First-principles data

Formula & Space group & Functional & Calculated band gap [eV] \\
\hline
SnTiZn2O6 & R3 & r²SCAN & 3.20 \\
Ti2RuNiAl2 & P-6m2 & PBEsol+DMFT & 0.00 \\